According to HSE06, Ni2Mn3O8 (C2/m) has a highest magnetic moment on any atom of 2.58 Bohr magnetons, a μ0M of 0.45 T and an energetic preference for ferromagnetism over the lowest-lying alternative ordering of -55 meV per magnetic atom.
At the r2SCAN+U level, BeAl2VO6 (P212121) (remark: the magnetic order is undecided) shows a highest magnetic moment on any atom of 0.77 Bohr magnetons, a μ0M of 0.13 T and an energetic preference for ferromagnetism over the lowest-lying alternative ordering of 0.0 meV per magnetic atom.
At the r2SCAN+rVV10 level, CoRuP (P4/nmm) shows a highest magnetic moment on any atom of 1.02 Bohr magnetons, a μ0M of 0.61 T, an abs((N_↑ − N_↓)/(N_↑ + N_↓)) at EF of 42 % and an energetic preference for ferromagnetism over the lowest-lying alternative ordering of 18 meV per magnetic atom.
According to r²SCAN, SrGdAu2Ge2 (P-3m1) has a highest magnetic moment on any atom of 7.10 Bohr magnetons, a μ0M of 0.00 T, an abs((N_↑ − N_↓)/(N_↑ + N_↓)) at EF of 0.0 % and an energetic preference for ferromagnetism over the lowest-lying alternative ordering of -12 meV per magnetic atom.
According to rev-vdW-DF2, Ba2Ag3O4Br2 (I4/mmm) has a highest magnetic moment on any atom of 0.31 Bohr magnetons, a μ0M of 0.00 T, an abs((N_↑ − N_↓)/(N_↑ + N_↓)) at EF of 0.0 % and an energetic preference for ferromagnetism over the lowest-lying alternative ordering of -32 meV per magnetic atom.
According to r2SCAN+rVV10, V2NiSb2 (P-6m2) has a highest magnetic moment on any atom of 2.07 Bohr magnetons, a μ0M of 0.00 T, an abs((N_↑ − N_↓)/(N_↑ + N_↓)) at EF of 0.0 % and an energetic preference for ferromagnetism over the lowest-lying alternative ordering of -147.9 meV per magnetic atom.
According to r²SCAN, CuNiO2 (P63/mmc) has a highest magnetic moment on any atom of 1.08 Bohr magnetons, a μ0M of 0.28 T, an abs((N_↑ − N_↓)/(N_↑ + N_↓)) at EF of 100 % and an energetic preference for ferromagnetism over the lowest-lying alternative ordering of 25 meV per magnetic atom.
At the r²SCAN level, NaMnFeAs2 (P42/mmc) shows a highest magnetic moment on any atom of 3.54 Bohr magnetons, a μ0M of 0.00 T, an abs((N_↑ − N_↓)/(N_↑ + N_↓)) at EF of 0.0 % and an energetic preference for ferromagnetism over the lowest-lying alternative ordering of -245 meV per magnetic atom.
According to r²SCAN, CeIr4PtSi2 (Immm) has a highest magnetic moment on any atom of 0.34 Bohr magnetons, a μ0M of 0.02 T, an abs((N_↑ − N_↓)/(N_↑ + N_↓)) at EF of 0.0 % and an energetic preference for ferromagnetism over the lowest-lying alternative ordering of 1 meV per magnetic atom.
According to r²SCAN, MnF4 (I41/a) has a highest magnetic moment on any atom of 2.29 Bohr magnetons, a μ0M of 0.00 T and an energetic preference for ferromagnetism over the lowest-lying alternative ordering of -2 meV per magnetic atom.
At the r²SCAN level, Ce3GaAlSi4 (Amm2) (remark: the magnetic order is undecided) shows a highest magnetic moment on any atom of 0.94 Bohr magnetons, a μ0M of 0.06 T, an abs((N_↑ − N_↓)/(N_↑ + N_↓)) at EF of 8 % and an energetic preference for ferromagnetism over the lowest-lying alternative ordering of -10 meV per magnetic atom.
According to r2SCAN+rVV10, Li5CrI8 (Cmmm) (remark: the magnetic order is undecided) has a highest magnetic moment on any atom of 3.10 Bohr magnetons, a μ0M of 0.09 T and an energetic preference for ferromagnetism over the lowest-lying alternative ordering of 0.0 meV per magnetic atom.